compound; symmetry; theory; remark; V/N [Å3/atom]
orthorhombic Cu2NiO3; Pmmn; PBEsol; "not the ground state; doubtful"; 10
ZrSSe; Pmn21; PET-OMat-S+D3(BJ) (machine-learned potential); -; 23
tetragonal Rh6Mg4InGa; I4/mmm; PBEsol; -; 15
trigonal Nb5Mo4; P-3m1; PET-MAD-S 1.6 (machine-learned potential); -; 17